rev-vdW-DF2//r²SCAN+rVV10 predicts that the reaction N-H* + MoO2Cl2 → N-MoO2Cl* + HCl at a full inhibitor layer of methanesulfonic acid (bound by MeSO3H + NH2* → CH3SO3* + NH3; 3.4 per nm²), less one molecule per cell, on amorphous Si3N4 with 4.3 NH2 and 4.3 NH per nm² (1.16 nm² cell) (remark: not checked against measurements; its edge-sharing tetrahedra may be unusually reactive; one patch of a glass that a learned potential made; the slab has a lower form) has a transition-state level, with the zero of energy at the separated reactants of 0.64 eV, a ΔE‡ (from the adsorbed state) of 1.53 eV, a reaction energy from the separated reactants to the adsorbed products of -0.02 eV and an E(separated products) − E(separated reactants) of 0.29 eV.